First-principles data

When monoclinic Ga4CaO7 [C2/c] (uniaxial strain ε = +2.4% along [100]) is calculated with HSE06, the computed smallest direct gap is 4.460 eV.
When monoclinic Hg2Zn2MgTe5 [Cm] is calculated with HSE06, the computed smallest direct gap is 1.306 eV.
We ran GLLB-SC on orthorhombic CdRb2CsF5 [Immm] (-2.25% biaxial strain parallel to (100)) and found that its computed smallest direct gap is 8.392 eV.
When monoclinic Tl3AgNa2S6 [C2/m] ((001) biaxial strain, ε∥ = +2.25%, ε⊥ = 0) is calculated with mBJ, the computed smallest direct gap is 1.095 eV.
We ran r2SCAN on tetragonal Sr2SiPtO6 [I4/m] and found that its computed smallest direct gap is 0.751 eV.
We ran M08-SO on trigonal Cd5MgS3Te3 [P3m1] (constrained to the MgHg5S3Te3 lattice) and found that its computed smallest direct gap is 2.473 eV.
We ran DD-RSH-CAM on monoclinic C2H12F6N2Si [C2/c] (at 3 gigapascals) and found that its computed smallest direct gap is 13.60 eV.
When monoclinic ScBiSn2Se2S3 [Cm] ((001) biaxial strain, ε∥ = +3.6%, ε⊥ = 0) is calculated with GLLB-SC, the computed smallest direct gap is 1.428 eV.
We ran HSE12s on monoclinic TaLuSe4 [P2/c] (under +5.4% shear between [001] and [010]) and found that its computed smallest direct gap is 1.302 eV.
When C8H12N4 [P-1] (-2.4% uniaxial strain along [001]) is calculated with GLLB-SC, the computed smallest direct gap is 5.114 eV.
When trigonal TaZrScO6 [P-31c] (constrained to the ScTiTaO6 lattice) is calculated with DD-r²SCANH, the computed smallest direct gap is 5.976 eV.
We ran r2SCAN on trigonal IrMgCsCl6 [P312] and found that its computed smallest direct gap is 2.618 eV.